According to ωB97X-D3(BJ), gaseous OsH2⁻ (quartet, anion of: osmium dihydride) has a r(Os-H) (center to ligand) of 1.763 Å and a H–Os–H angle of 179 °.

According to ωB97X-D3(BJ), gaseous OsH2 (name: osmium dihydride) has a r(Os-H) (center to ligand) of 1.591 Å and a H–Os–H angle of 106 °.